Relaxed structures from a DFT study of interstitial H near the interface of Hf0.5Zr0.5O2/SiO2 on Si(001)

They can include metastable forms and reference structures, such as a clean host or a free molecule. Learned potentials proposed many of the starting structures, and made any amorphous part.

A periodic cell (H5Hf17O130Si122Zr16, charge +1), relaxed in r2SCAN:
290
Lattice="10.8885 0 0 0 10.8885 0 1.0861 -0.355 38.0228" pbc="T T T"
O 2.857 2.735 0.15
O 8.322 8.119 0.209
Si 4.036 3.862 0.282
Si 9.466 9.275 0.26
Si 1.594 1.737 0.41
Si 2.012 7.054 0.375
Si 4.112 9.395 0.417
Si 7.208 6.972 0.495
Si 7.517 1.805 0.563
Si 9.19 3.585 0.599
Si 0.249 8.154 1.54
Si 2.832 0.058 1.611
Si 5.68 2.788 1.649
Si 8.49 0.027 1.712
Si 3.035 5.468 1.721
Si 5.64 8.199 1.742
Si 8.316 5.388 1.799
Si 0.107 2.769 1.851
Si 4.278 1.384 2.973
Si 9.793 6.8 2.997
Si 1.537 9.536 2.997
Si 7.041 9.578 3.044
Si 1.567 4.162 3.068
Si 4.349 6.809 3.129
Si 9.789 1.301 3.193
Si 6.933 4.107 3.159
Si 5.635 0.032 4.382
Si 2.935 2.743 4.375
Si 8.355 2.71 4.441
Si 0.221 5.494 4.44
Si 2.918 8.194 4.386
Si 8.411 8.172 4.369
Si 5.652 5.472 4.536
Si 0.264 10.842 4.493
Si 1.613 1.377 5.79
Si 6.987 1.366 5.784
Si 4.256 4.085 5.804
Si 9.739 4.096 5.776
Si 1.575 6.85 5.784
Si 7.064 6.842 5.806
Si 4.292 9.548 5.764
Si 9.742 9.504 5.798
Si 8.368 0.002 7.117
Si 0.22 2.733 7.135
Si 5.642 2.732 7.141
Si 2.914 5.475 7.138
Si 5.668 8.196 7.14
Si 2.958 0.022 7.162
Si 8.399 5.454 7.165
Si 0.213 8.164 7.166
Si 4.32 1.382 8.53
Si 9.724 1.366 8.483
Si 1.566 4.119 8.499
Si 7.005 4.085 8.501
Si 4.299 6.814 8.496
Si 9.751 6.811 8.54
Si 1.578 9.533 8.505
Si 7.034 9.552 8.509
Si 11.066 -0.015 9.838
Si 2.958 2.785 9.844
Si 5.7 0.029 9.878
Si 8.352 2.712 9.86
Si 5.65 5.446 9.864
Si 11.1 5.447 9.894
Si 2.957 8.183 9.866
Si 8.377 8.183 9.881
Si 1.569 1.384 11.09
Si 9.691 4.083 11.211
Si 1.587 6.824 11.228
Si 6.994 6.818 11.22
Si 4.357 9.543 11.211
Si 7.032 1.365 11.299
Si 4.321 4.107 11.28
Si 9.714 9.541 11.274
Si 2.975 0.09 12.423
Si 11.067 2.657 12.454
Si 2.958 5.507 12.613
Si 8.333 5.466 12.583
Si 5.692 8.176 12.636
Si 11.121 8.187 12.593
Si 8.347 -0.028 12.705
Si 5.673 2.728 12.672
Si 1.534 4.037 13.739
Si 1.679 9.613 13.773
Si 9.755 6.793 13.937
Si 4.286 1.313 13.959
Si 9.797 1.325 13.953
Si 7.036 4.102 14.046
Si 4.235 6.937 14.047
Si 6.998 9.5 14.157
Si 2.632 2.517 15.1
Si 10.95 5.174 15.114
Si 0.568 0.186 15.196
Si 8.744 2.952 15.237
Si 5.758 5.684 15.28
Si 3.284 8.786 15.259
Si 5.105 10.407 15.279
Si 8.335 7.934 15.435
O 1.575 1.392 15.648
O 9.846 4.085 15.715
O 7.044 6.785 15.909
H 0.843 5.827 16.185
O 3.067 3.341 16.432
O 8.184 2.173 16.556
O 11.2 10.24 16.588
H 5.399 -0.058 16.678
O 2.502 8.659 16.721
O 5.127 5.453 16.759
H 6.946 6.824 16.877
O 8.884 8.1 16.976
Si 1.294 9.373 17.573
O 6.467 3.57 17.856
Si 7.845 2.724 18.046
Si 2.573 3.386 17.98
O 10.001 5.924 17.98
O 1.05 3.989 18.067
Si 5.3 4.642 18.161
Si 9.796 7.513 18.23
O 11.232 8.241 18.231
O 9.207 3.493 18.521
O 2.659 1.908 18.592
O 3.812 4.224 18.655
Si 10.489 4.511 18.658
O 1.97 10.273 18.724
O 7.393 1.546 19.019
O 5.961 5.594 19.287
Si 2.065 0.773 19.571
O 8.989 7.763 19.628
O 11.448 1.275 19.926
O 6.631 10.103 20.009
O 10.742 4.792 20.213
Si 7.507 0.569 20.298
O 9.109 0.284 20.423
Si 6.394 5.247 20.829
O 2.94 0.604 20.906
Si 10.363 1.047 21.081
O 7.842 4.594 21.072
Si 9.209 8.043 21.23
O 5.298 4.204 21.447
Hf 5.989 8.854 21.381
O 6.382 6.728 21.5
O 10.419 8.984 21.514
O 7.082 1.225 21.697
O 3.27 5.783 21.695
Zr 9.74 4.501 21.85
O 10.019 2.443 21.897
O 4.133 8.266 21.9
O 9.345 6.643 22.087
O 7.884 8.643 22.059
O 2.885 3.16 22.193
Si 3.909 4.393 22.229
O 1.544 7.69 22.194
O 10.977 0.296 22.38
Si 3.02 7.205 22.41
O 5.361 10.339 22.625
Hf 3.178 1.066 22.826
Zr 0.68 9.243 23.145
O 11.322 4.819 23.169
O 2.564 9.992 23.314
Zr 7.608 6.69 23.375
Hf 6.585 0.885 23.6
O 4.913 1.992 23.635
O 1.597 1.831 23.75
O 6.476 5.06 23.833
O 3.853 4.628 23.884
Hf 10.436 1.565 23.994
O 8.417 2.001 24.035
O 8.875 4.902 23.953
O 3.351 7.229 24.082
O 5.882 7.663 24.058
Hf 1.865 3.841 24.211
Zr 4.421 9.237 24.185
O 11.485 7.847 24.721
Zr 10.447 6.036 24.796
O 8.748 7.489 24.84
O 10.632 10.651 24.799
O 6.258 10.173 24.93
Hf 5.046 5.963 25.015
O 3.722 0.349 25.106
Zr 7.522 3.648 25.058
O 11.002 3.102 25.296
O 1.413 5.488 25.507
O 6.593 1.702 25.6
Zr 4.555 2.238 25.817
O 2.708 3.032 25.946
O 5.598 4.06 25.947
Hf 2.158 7.332 26.07
O 3.717 8.779 26.096
O 6.721 6.292 26.343
O 3.783 6.06 26.557
O 8.63 9.76 26.593
O 9.797 6.004 26.668
Zr 6.824 -0.246 26.826
Hf 10.532 10.455 26.849
O 1.465 0.802 26.917
Hf 8.311 7.6 26.85
O 1.27 9.132 26.933
O 8.005 3.762 26.962
Zr 3.023 10.485 26.981
O 9.938 1.487 27.107
Hf 0.924 2.738 27.207
O 4.727 0.869 27.408
O 6.526 8.79 27.627
Zr 6.499 4.934 27.931
O 1.894 6.877 28.104
O 9.958 7.927 28.119
O 7.299 1.138 28.251
O 10.396 3.935 28.268
O 4.912 3.624 28.436
O 2.249 3.759 28.39
Hf 8.883 2.518 28.463
Zr 3.351 5.473 28.553
O 8.02 6.186 28.603
Hf 9.952 5.868 28.839
O 5.214 6.392 28.916
O 10.607 10.344 28.936
O 2.77 9.712 28.959
Zr 11.71 8.521 29.064
Zr 5.618 1.881 29.273
O 0.904 1.872 29.427
O 7.292 3.479 29.47
Hf 5.78 8.321 29.466
O 5.42 10.46 29.716
O 3.734 1.498 29.957
O 11.076 6.93 30.209
Hf 2.349 2.951 30.284
O 9.25 1.889 30.355
O 2.923 5.083 30.449
O 7.383 8.189 30.465
Hf 3.621 10.359 30.597
Zr 10.882 0.495 30.675
O 9.539 4.69 30.807
O 4.417 8.465 30.972
O 0.896 9.367 30.984
O 5.831 2.53 31.325
Zr 7.911 3.26 31.492
O 1.972 0.87 31.682
O 1.037 3.692 31.716
Si 10.568 4.516 32.032
Si 7.708 8.416 32.03
O 3.48 3.357 32.166
O 7.075 4.97 32.16
Hf 11.16 7.868 32.235
O 2.394 7.218 32.34
O 9.17 7.862 32.301
O 9.875 0.127 32.393
O 7.46 9.97 32.38
Si 4.826 2.603 32.607
Zr 2.509 5.181 32.557
O 7.781 1.718 32.728
O 11.217 5.819 32.718
O 3.216 9.843 32.771
O 6.5 7.617 32.865
Si 8.392 0.259 33.018
O 4.28 1.113 32.989
O 4.731 5.958 33.049
Hf 4.058 7.96 33.039
Si 2.761 0.482 33.074
O 9.755 3.602 33.141
Si 6.378 5.963 33.193
O 5.436 3.332 33.934
O 11.203 8.725 34.023
O 1.935 0.784 34.395
O 2.429 5.22 34.521
O 8.233 0.069 34.639
O 7.19 5.846 34.603
Si 9.981 3.445 34.8
O 3.41 7.639 34.903
O 11.506 2.888 35.145
O 8.789 2.515 35.335
O 9.262 7.475 35.338
O 3.482 2.558 35.418
O 9.641 4.918 35.364
Si 1.955 1.963 35.519
Si 5.108 2.816 35.462
Si 2.442 6.48 35.536
Si 10.756 8.152 35.453
Si 7.803 1.256 35.646
O 6.193 1.591 35.621
Si 8.492 6.066 35.56
O 11.825 7 35.842
O 5.435 3.828 36.704
O 10.803 9.244 36.69
O 1.864 1.279 36.989
O 2.881 5.905 36.996
O 8.158 0.798 37.147
O 7.877 5.997 37.066
H 5.85 9.613 37.232
H 10.766 3.659 37.297
O 4.114 7.905 37.969

A periodic cell (H5Hf17O130Si122Zr16, charge +1), relaxed in r2SCAN:
290
Lattice="10.8885 0 0 0 10.8885 0 1.0861 -0.355 38.0228" pbc="T T T"
O 2.836 2.742 0.117
O 8.302 8.121 0.178
Si 4.021 3.86 0.281
Si 9.451 9.271 0.266
Si 1.584 1.734 0.411
Si 1.999 7.056 0.385
Si 4.091 9.397 0.419
Si 7.198 6.971 0.499
Si 7.503 1.802 0.568
Si 9.171 3.586 0.598
Si 0.232 8.155 1.548
Si 2.817 0.063 1.619
Si 5.662 2.788 1.649
Si 8.474 0.028 1.72
Si 3.023 5.471 1.725
Si 5.623 8.201 1.74
Si 0.092 2.774 1.846
Si 8.306 5.393 1.802
Si 4.256 1.395 2.983
Si 9.772 6.81 3.009
Si 1.515 9.548 3.005
Si 1.545 4.172 3.074
Si 4.33 6.82 3.136
Si 7.018 9.585 3.051
Si 9.77 1.314 3.199
Si 6.913 4.118 3.158
Si 5.614 0.046 4.393
Si 8.332 2.728 4.45
Si 2.914 2.758 4.387
Si 2.898 8.209 4.396
Si 8.388 8.185 4.38
Si 0.242 -0.031 4.503
Si 0.202 5.508 4.452
Si 5.635 5.484 4.54
Si 1.589 1.396 5.804
Si 6.959 1.39 5.797
Si 4.237 4.106 5.813
Si 9.713 4.118 5.79
Si 1.55 6.872 5.798
Si 7.039 6.859 5.819
Si 9.716 9.524 5.808
Si 4.264 9.569 5.778
Si 8.344 0.03 7.127
Si 11.083 2.757 7.148
Si 2.898 5.501 7.146
Si 2.931 0.045 7.183
Si 5.611 2.755 7.164
Si 8.374 5.48 7.186
Si 5.642 8.218 7.153
Si 11.075 8.191 7.185
Si 9.696 1.393 8.498
Si 1.548 4.149 8.503
Si 6.976 4.113 8.522
Si 4.268 6.846 8.515
Si 1.544 9.565 8.531
Si 7.003 9.587 8.516
Si 4.281 1.413 8.562
Si 9.72 6.847 8.566
Si 11.033 0.023 9.87
Si 5.671 0.055 9.896
Si 8.328 2.738 9.879
Si 2.909 2.818 9.88
Si 5.621 5.481 9.883
Si 11.093 5.48 9.897
Si 2.925 8.217 9.891
Si 8.345 8.238 9.902
Si 1.507 1.429 11.15
Si 9.691 4.115 11.203
Si 6.958 6.875 11.227
Si 4.322 9.581 11.236
Si 7.005 1.387 11.319
Si 4.28 4.147 11.3
Si 1.554 6.861 11.258
Si 9.675 9.597 11.318
Si 2.944 0.14 12.453
Si 10.993 2.696 12.539
Si 8.363 5.535 12.523
Si 2.928 5.55 12.649
Si 11.079 8.227 12.622
Si 5.649 2.765 12.667
Si 5.643 8.214 12.666
Si 8.303 0.021 12.775
Si 1.495 4.085 13.783
Si 1.627 9.669 13.795
Si 7.044 4.201 13.922
Si 4.257 1.374 13.988
Si 9.691 6.86 13.966
Si 9.683 1.409 14.101
Si 4.216 6.956 14.096
Si 6.957 9.513 14.196
Si 2.604 2.574 15.147
Si 10.907 5.253 15.128
Si 0.521 0.253 15.224
Si 5.869 5.747 15.233
Si 8.612 3.139 15.326
Si 3.24 8.822 15.267
Si 5.059 10.445 15.287
Si 8.176 7.865 15.502
O 1.557 1.433 15.685
O 9.805 4.186 15.784
O 6.977 6.796 15.883
H 0.813 5.909 16.193
O 3.032 3.375 16.494
O 5.238 4.994 16.528
O 11.165 10.31 16.624
H 5.343 -0.027 16.692
O 7.831 2.694 16.699
O 2.454 8.699 16.741
O 8.873 8.137 16.988
Si 1.276 9.452 17.585
Si 2.631 3.52 18.043
O 10.051 6.005 18.049
Si 5.265 4.993 18.135
H 6.095 6.995 18.12
O 1.091 4.076 18.163
Si 9.781 7.592 18.225
Si 7.769 3.053 18.279
O 11.196 8.369 18.315
O 6.579 4.131 18.593
O 2.772 2.074 18.745
O 9.274 3.568 18.683
O 3.818 4.465 18.674
Si 10.542 4.608 18.724
O 5.463 6.535 18.69
O 2.005 10.392 18.691
O 7.358 1.71 19.081
Si 2.127 0.858 19.575
O 8.963 7.801 19.654
O 0.618 1.353 19.947
O 6.712 10.139 20.024
Si 7.524 0.659 20.292
O 10.799 4.911 20.292
O 9.136 0.397 20.439
O 2.976 0.598 20.927
Si 10.426 1.096 21.088
Si 9.191 8.019 21.239
Hf 6.013 8.742 21.228
O 5.174 4.111 21.396
O 7.877 4.296 21.366
O 6.46 6.574 21.482
O 3.172 5.761 21.629
O 10.337 9.004 21.622
O 7.086 1.253 21.722
Si 6.492 4.972 21.747
Zr 9.825 4.52 21.892
O 4.18 8.202 21.887
O 10.125 2.46 21.985
Si 3.766 4.357 22.145
O 9.331 6.629 22.117
O 1.558 7.743 22.139
O 7.84 8.577 22.092
O 2.745 3.132 22.183
O 11.066 0.305 22.366
Si 3.01 7.189 22.358
O 5.487 10.202 22.573
Hf 3.167 1.063 22.834
Zr 0.703 9.25 23.149
O 11.341 4.837 23.263
O 2.621 9.98 23.331
O 6.476 5.029 23.457
Zr 7.693 6.849 23.508
Hf 6.572 0.827 23.574
O 4.914 1.932 23.596
O 3.824 4.608 23.801
O 1.624 1.795 23.851
Hf 10.473 1.536 24.001
O 3.358 7.183 24.034
O 8.441 1.969 24.052
O 8.852 4.986 24.066
O 5.885 7.603 24.091
Zr 4.463 9.198 24.122
Hf 1.881 3.799 24.268
O 11.566 7.808 24.708
O 10.643 10.603 24.79
Hf 5.028 5.887 24.925
Zr 10.503 6.022 24.868
O 8.882 7.588 24.903
O 6.273 10.098 24.922
Zr 7.595 3.593 25.016
O 3.764 0.36 25.159
O 11.004 3.089 25.325
O 6.601 1.621 25.61
O 1.462 5.455 25.585
O 5.664 4.025 25.704
Zr 4.609 2.193 25.947
O 2.755 3.017 25.972
Hf 2.213 7.322 26.043
O 6.855 6.152 26.137
O 3.744 8.747 26.053
O 3.879 6.026 26.51
O 8.652 9.726 26.64
O 9.838 5.981 26.722
Hf 10.553 10.431 26.85
Zr 6.812 10.576 26.815
O 1.493 0.768 26.913
O 8.036 3.673 26.918
Hf 8.346 7.581 26.9
O 1.278 9.083 26.934
Zr 3.041 10.428 26.967
O 9.974 1.458 27.106
Hf 0.951 2.698 27.229
O 4.804 0.688 27.445
O 6.542 8.677 27.607
Zr 6.523 4.854 27.813
O 5.034 3.335 28.079
O 1.985 6.883 28.101
O 9.942 7.884 28.188
O 7.365 1.048 28.25
O 10.414 3.9 28.284
O 2.309 3.707 28.398
Hf 8.905 2.463 28.468
Zr 3.337 5.452 28.535
O 7.988 6.122 28.552
Hf 9.935 5.814 28.883
O 5.249 6.257 28.859
O 10.634 10.309 28.932
O 2.784 9.677 28.964
Zr 0.838 8.482 29.078
Zr 5.682 1.764 29.26
O 0.925 1.837 29.414
O 7.286 3.435 29.43
Hf 5.794 8.215 29.455
O 5.482 10.382 29.735
O 3.774 1.449 29.926
O 11.138 6.854 30.193
Hf 2.378 2.889 30.296
O 9.272 1.868 30.354
O 3.031 5.007 30.433
O 7.388 8.1 30.459
Hf 3.67 10.308 30.587
Zr 10.901 0.456 30.68
O 9.529 4.676 30.8
O 4.419 8.381 30.929
O 11.767 9.322 30.987
O 5.818 2.533 31.292
Zr 7.903 3.234 31.483
O 1.995 0.836 31.658
O 1.042 3.685 31.669
Si 10.569 4.487 32.022
Si 7.72 8.361 32.023
O 7.084 4.943 32.149
O 3.46 3.289 32.192
O 2.405 7.171 32.325
O 9.184 7.802 32.275
Hf 11.174 7.826 32.257
O 7.484 9.919 32.349
O 9.878 0.108 32.384
Si 4.836 2.565 32.601
Zr 2.519 5.138 32.563
O 7.759 1.669 32.678
O 11.221 5.779 32.723
O 3.236 9.799 32.732
O 4.316 1.055 32.946
O 6.505 7.579 32.863
Si 8.389 0.223 33.004
O 4.739 5.915 33.041
Hf 4.07 7.912 33.037
Si 2.788 0.442 33.055
O 9.756 3.559 33.114
Si 6.385 5.922 33.198
O 5.449 3.297 33.92
O 11.196 8.707 34.016
O 1.96 0.745 34.371
O 2.442 5.198 34.511
O 8.215 0.042 34.619
O 7.196 5.807 34.6
Si 9.984 3.409 34.787
O 3.413 7.61 34.881
O 11.512 2.848 35.105
O 8.783 2.479 35.291
O 9.644 4.886 35.335
O 9.263 7.444 35.313
O 3.486 2.529 35.379
Si 1.962 1.927 35.505
Si 5.11 2.794 35.461
Si 2.444 6.457 35.54
Si 10.75 8.133 35.457
Si 7.799 1.227 35.644
O 6.19 1.564 35.607
Si 8.499 6.035 35.564
O 11.823 6.974 35.806
O 5.43 3.814 36.688
O 10.803 9.224 36.681
O 1.866 1.256 36.972
O 2.878 5.899 36.996
O 8.166 0.786 37.139
O 7.886 5.974 37.061
H 5.823 9.615 37.229
H 10.732 3.643 37.281
O 4.091 7.91 37.955

A periodic cell (H5Hf17O130Si122Zr16, charge +1), relaxed in r2SCAN:
290
Lattice="10.8885 0 0 0 10.8885 0 1.0861 -0.355 38.0228" pbc="T T T"
O 2.843 2.74 0.118
O 8.308 8.12 0.18
Si 4.023 3.863 0.281
Si 9.453 9.274 0.264
Si 1.588 1.737 0.408
Si 1.999 7.056 0.383
Si 4.093 9.395 0.406
Si 7.199 6.973 0.495
Si 7.505 1.805 0.565
Si 9.174 3.587 0.592
Si 0.233 8.156 1.541
Si 2.82 0.06 1.606
Si 5.665 2.789 1.643
Si 8.476 0.028 1.712
Si 3.024 5.471 1.72
Si 5.624 8.202 1.729
Si 0.095 2.774 1.839
Si 8.306 5.391 1.794
Si 4.26 1.39 2.969
Si 9.775 6.806 2.996
Si 1.52 9.544 2.994
Si 7.021 9.583 3.038
Si 1.548 4.168 3.064
Si 4.335 6.818 3.124
Si 9.775 1.309 3.187
Si 6.917 4.114 3.151
Si 5.617 0.04 4.377
Si 8.338 2.719 4.434
Si 2.917 2.752 4.37
Si 0.204 5.502 4.437
Si 2.902 8.203 4.381
Si 8.391 8.18 4.363
Si 0.246 -0.037 4.488
Si 5.636 5.481 4.528
Si 1.593 1.389 5.784
Si 6.967 1.379 5.776
Si 4.237 4.099 5.795
Si 9.719 4.108 5.771
Si 1.555 6.862 5.778
Si 7.044 6.853 5.801
Si 9.72 9.515 5.789
Si 4.271 9.56 5.759
Si 8.346 0.015 7.109
Si 5.621 2.748 7.132
Si 11.088 2.746 7.128
Si 2.896 5.489 7.13
Si 5.647 8.209 7.134
Si 2.937 0.036 7.156
Si 8.378 5.468 7.16
Si 11.078 8.178 7.158
Si 4.296 1.403 8.521
Si 9.7 1.38 8.473
Si 1.545 4.136 8.489
Si 6.98 4.103 8.494
Si 4.276 6.83 8.489
Si 9.727 6.83 8.535
Si 1.551 9.55 8.496
Si 7.009 9.569 8.502
Si 11.038 0.001 9.83
Si 8.329 2.728 9.847
Si 2.934 2.806 9.839
Si 5.674 0.05 9.866
Si 5.628 5.468 9.858
Si 11.081 5.465 9.882
Si 2.93 8.202 9.854
Si 8.35 8.203 9.877
Si 1.539 1.404 11.08
Si 9.664 4.106 11.192
Si 1.562 6.846 11.219
Si 6.966 6.844 11.217
Si 4.326 9.566 11.193
Si 7.008 1.384 11.285
Si 4.294 4.132 11.273
Si 9.687 9.563 11.272
Si 2.94 0.109 12.412
Si 11.036 2.682 12.441
Si 2.941 5.543 12.609
Si 8.32 5.49 12.565
Si 5.654 8.215 12.621
Si 11.088 8.197 12.587
Si 8.309 -0.009 12.701
Si 5.656 2.754 12.655
Si 1.502 4.071 13.72
Si 1.639 9.633 13.765
Si 4.26 1.341 13.934
Si 9.757 1.356 13.946
Si 9.702 6.839 13.936
Si 6.99 4.158 14.018
Si 4.226 6.963 14.041
Si 6.971 9.512 14.149
Si 2.6 2.541 15.064
Si 10.908 5.212 15.082
Si 0.532 0.214 15.182
Si 8.7 3.017 15.189
Si 3.259 8.813 15.24
Si 5.075 10.434 15.248
Si 5.823 5.808 15.288
Si 8.2 7.877 15.449
O 1.546 1.419 15.622
O 9.818 4.117 15.729
O 7.029 6.79 15.802
H 0.811 5.846 16.163
O 3.019 3.34 16.424
O 8.113 2.258 16.529
H 5.356 -0.023 16.649
O 11.188 10.303 16.605
O 5.038 5.424 16.673
O 2.487 8.711 16.724
O 8.887 8.172 16.93
Si 1.278 9.417 17.566
Si 7.736 2.762 18
Si 2.509 3.406 17.951
O 6.35 3.593 17.96
O 0.959 3.965 18.036
O 9.978 5.987 17.98
Si 5.184 4.713 18.095
Si 9.757 7.589 18.17
O 11.208 8.293 18.238
O 2.628 1.953 18.624
O 9.04 3.625 18.568
O 3.703 4.298 18.635
Si 10.432 4.559 18.596
O 1.942 10.303 18.753
O 7.399 1.569 19.005
O 5.8 5.692 19.246
Si 2.046 0.803 19.584
O 8.968 7.836 19.602
H 8.151 4.3 19.913
O 11.432 1.316 19.964
O 6.623 10.162 20.038
O 10.68 4.783 20.176
Si 7.487 0.636 20.31
O 9.083 0.348 20.491
Si 6.286 5.324 20.733
O 7.798 4.601 20.782
O 2.918 0.645 20.936
Si 10.354 1.099 21.117
Si 9.189 8.07 21.192
Hf 5.989 8.888 21.368
O 5.315 4.236 21.452
O 6.413 6.736 21.488
O 10.395 8.984 21.573
O 7.037 1.315 21.696
O 3.286 5.816 21.686
O 10.039 2.512 21.943
Zr 9.935 4.576 21.932
O 4.147 8.293 21.911
O 9.287 6.626 22.006
O 7.875 8.658 22.064
O 2.894 3.193 22.227
Si 3.918 4.427 22.231
O 1.559 7.727 22.198
O 10.955 0.328 22.412
Si 3.032 7.235 22.412
O 5.357 10.375 22.625
Hf 3.212 1.095 22.846
O 11.446 4.9 23.163
Zr 0.687 9.266 23.164
Zr 7.641 6.76 23.393
O 2.579 10.024 23.358
Hf 6.564 0.923 23.602
O 4.923 2.032 23.664
O 1.613 1.844 23.776
O 6.541 5.109 23.794
O 3.883 4.681 23.876
O 8.944 4.905 23.921
Hf 10.455 1.573 24.04
O 8.429 2.001 24.047
O 3.367 7.256 24.085
O 5.905 7.693 24.059
Zr 4.436 9.273 24.196
Hf 1.944 3.829 24.255
O 11.506 7.827 24.725
O 10.661 10.647 24.816
Zr 10.476 6.016 24.876
O 8.797 7.475 24.873
O 6.293 10.177 24.916
Zr 7.549 3.656 25.026
Hf 5.08 5.989 25
O 3.773 0.377 25.172
O 11.03 3.16 25.298
O 6.606 1.707 25.629
O 1.455 5.487 25.553
O 5.646 4.095 25.87
Zr 4.63 2.263 26.031
O 2.755 3.035 25.961
Hf 2.189 7.348 26.054
O 3.745 8.774 26.104
O 6.752 6.282 26.337
O 3.822 6.061 26.556
O 8.662 9.725 26.609
O 9.822 5.991 26.72
Zr 6.834 10.606 26.82
O 1.493 0.81 26.929
O 8.04 3.747 26.932
Hf 8.324 7.587 26.893
O 1.272 9.125 26.939
Hf 10.546 10.462 26.863
Zr 3.039 10.467 26.993
O 9.969 1.504 27.074
Hf 0.953 2.743 27.223
O 4.823 0.695 27.463
O 6.543 8.752 27.646
Zr 6.503 4.871 27.881
O 5.022 3.308 28.141
O 1.921 6.904 28.108
O 9.943 7.901 28.186
O 7.383 1.066 28.256
O 10.423 3.929 28.285
O 2.314 3.742 28.391
Hf 8.902 2.503 28.459
Zr 3.306 5.509 28.549
O 8.004 6.141 28.599
Hf 9.939 5.845 28.896
O 5.221 6.288 28.913
O 10.615 10.347 28.94
O 2.779 9.693 28.975
Zr 11.704 8.515 29.086
Zr 5.689 1.745 29.303
O 0.927 1.869 29.417
O 7.291 3.444 29.452
Hf 5.787 8.245 29.475
O 5.474 10.416 29.785
O 3.762 1.461 29.94
O 11.123 6.894 30.217
O 9.276 1.896 30.35
Hf 2.382 2.919 30.294
O 2.993 5.034 30.448
O 7.383 8.123 30.475
Hf 3.646 10.328 30.609
Zr 10.896 0.494 30.686
O 9.537 4.693 30.809
O 4.41 8.408 30.949
O 11.763 9.354 30.995
O 5.821 2.54 31.312
Zr 7.91 3.254 31.492
O 1.991 0.853 31.671
O 1.042 3.688 31.686
Si 10.573 4.5 32.031
Si 7.717 8.381 32.037
O 7.079 4.963 32.149
O 3.466 3.313 32.191
O 2.4 7.192 32.339
O 9.18 7.822 32.293
Hf 11.172 7.847 32.259
O 9.88 0.134 32.391
O 7.485 9.941 32.359
Si 4.833 2.582 32.612
Zr 2.516 5.156 32.568
O 7.764 1.69 32.688
O 11.223 5.795 32.728
O 3.226 9.818 32.754
O 6.501 7.6 32.876
Si 8.391 0.242 33.011
O 4.305 1.077 32.966
O 4.735 5.934 33.046
Si 2.778 0.462 33.07
O 9.752 3.577 33.122
Hf 4.065 7.932 33.05
Si 6.381 5.941 33.199
O 5.445 3.316 33.929
O 11.196 8.725 34.023
O 1.946 0.763 34.382
O 2.438 5.206 34.519
O 8.217 0.058 34.625
O 7.194 5.819 34.6
Si 9.98 3.425 34.794
O 3.409 7.62 34.895
O 11.507 2.866 35.115
O 8.778 2.497 35.303
O 9.644 4.902 35.342
O 9.259 7.46 35.318
O 3.481 2.544 35.388
Si 1.957 1.946 35.511
Si 5.106 2.808 35.465
Si 2.438 6.465 35.544
Si 10.748 8.145 35.458
Si 7.795 1.242 35.646
O 6.186 1.577 35.612
Si 8.496 6.05 35.563
O 11.818 6.986 35.813
O 5.429 3.827 36.693
O 10.802 9.236 36.684
O 1.862 1.268 36.976
O 2.868 5.898 36.999
O 8.161 0.791 37.139
O 7.88 5.983 37.06
H 5.824 9.61 37.215
H 10.737 3.647 37.278
O 4.094 7.906 37.95
